Q: What does r2SCAN+rVV10 give for the etch step (*Si)Si(OH)3 + H2O2(g) → *Si(OH) + Si(OH)4(g) (H2O2 breaking the last Si-Si back bond; once the site has reacted with 2 H2O) on Si(110), with one H on each top Si atom (1.25 nm² cell) (remark: may include the relief of strain in an etched pit)?
A: The newly formed Si–O bond distance in the product state is 1.67 angstrom.

Q: What does r2SCAN+rVV10 give for the reaction SiCl4 → SiCl3* + Cl* (dissociative adsorption) on bare α-Al2O3(0001) (1.37 nm² supercell)?
A: The newly formed Si–O bond distance in the final state is 1.59 angstrom and the newly formed Cl–Al bond distance in the final state is 2.14 angstrom.